First-principles data

low-density amorphous InGaZnO4 (5.53 g/cm³), O atom (bonded to 3 In and 1 Zn; 3.19 Å from the defect) at an O vacancy holding one H (charge +1; as H on metal; the missing O was bonded to 1 In, 1 Ga and 1 Zn; nearest metals Zn at 1.9 Å, In at 2.1 Å, Ga at 2.7 Å, Zn at 3.4 Å and Zn at 3.4 Å) / r2SCAN (remark: not checked against measurements; a learned potential made the glass; includes a lasting rearrangement of the glass; without the cell's charged background, about 0.2 eV higher per unit of positive charge; with the core hole its sign may differ) / initial-state chemical shift of the O 1s binding energy from its mean in the defect-free film: -0.39 eV / initial-state contribution to the O 1s binding energy shift, referenced to the same atom with no defect present: -0.12 eV